filled skutterudite ThFe$_{4}$P$_{12}$ by GW (G0W0 from r2SCAN) → quasiparticle renormalization factor Z at the VBM 0.78